DFT results

crystal; symmetry; case; functional; electronic DOS in a window of about ±0.4 eV centered on the Fermi energy [states/eV per atom]
AuCu2; P63/mmc; neutral Cu vacancy (6-fold site), 36-atom cell; BEEF-vdW; 0.301